{"formula": "bare TiN(100) versus amorphous Si3N4 with 4.3 NH2 and 4.3 NH per nm²", "case": "initial uptake of ZrCl4 with no inhibitor, precursor at 10 Pa", "xc": "transition-state theory on optB88-vdW//r2SCAN+rVV10 (no better than guessing on published processes)", "remark": "r2SCAN+rVV10 missed its lab check on sticking probabilities; first steps on ideal surfaces, not a film's selectivity; one patch of a glass that a learned potential made; the slab has a lower form; this approach missed its lab check on selectivity; uptake on Si3N4 may be too high; uptake on TiN(100) may be too high", "log₁₀ of the uptake selectivity ratio, TiN(100) over Si3N4, at 150 °C": 0.0, "log₁₀ of the uptake selectivity ratio, TiN(100) over Si3N4, at 250 °C": 0.0, "log₁₀ of the uptake selectivity ratio, TiN(100) over Si3N4, at 350 °C": 0.0}